Computed values

According to GGA-PBEsol, AlGaO6W in P-31c has an E_form of -2.27 eV per atom. According to r²SCAN, GeLa2O7Ti in Cmc21 (under +4.5% shear between [001] and [100]) (remark: doubtful) has an electron effective mass m* of 2.51 m₀. According to SevenNet-0 (machine-learned potential), AgNi3Pt2 in Cm has an incompressibility of 192 GPa. At the PET-MAD-S 1.6+D3(BJ) (machine-learned potential) level, Au3HfNaTe4 in P-43m ((001) biaxial strain, ε = +2.4%) shows an atomic volume of 30.7 Å³ per atom. According to GGA-PBEsol, O6SnSrZr2 in R3 (P = 4 GPa) has an atomic volume of 13.9 Å³ per atom. According to rSCAN, As3Ga4N in Cm (P = 5 GPa) has a theoretical VBM–CBM gap of 0.00 eV. At the GGA-PBEsol level, GeSi7 in R-3m ((0001) biaxial strain, ε = +1.6%) shows an electronic density of states near the Fermi level (within about 0.2 eV) of 0.453 states/eV per atom, a strain-induced change in total energy of 5.500 meV per atom and an average in-plane stress (tensile positive) of 2.471 GPa. According to DD-RSH-CAM, BaO3Ti in Amm2 (under +3% shear between [010] and [100]) has a theoretical VBM–CBM gap of 5.01 eV. Experimentally, unstrained BaO3Ti (perovskite, P4mm) has a band gap of 3.22 eV.